First-principles data

HSE run on rhombohedral MgRh2Bi4 [#166], (10-11) surface plane, 3.9 Å thick film finished: DOS within ~0.2 eV of EF = 0.542 states/eV per atom
SCAN run on SnSi5C6 [R3] finished: calculated widest DOS gap near the Fermi level EF = 2.734 eV, calculated E_gap (HOMO-LUMO) = 2.734 eV
r²SCAN run on TaNb9C5 [P3m1], B substituting for C (site 2 of 5), 20% B finished: cell length a = 3.139 angstrom, length of lattice vector c = 24.98 angstrom, average distance from the dopant site to its 6 nearest neighbors = 2.243 angstrom, relative change in mean atomic volume = 0.876 %
MACE-MPA-0+D3(BJ) (machine-learned potential) run on monoclinic ordered Mg0.5Cd0.5Te0.5S0.5 [#8] finished: formation energy per atom = -0.79 eV per atom